Simulation summary

## gaseous ZrBr, name: zirconium monobromide
ωB97M-V//ωB97X-D3(BJ) results
remark: the doublet is spin-contaminated, so the true gap may differ much; a ground state's spin is unsure
electronic energy of the doublet relative to the quartet: 0.05 eV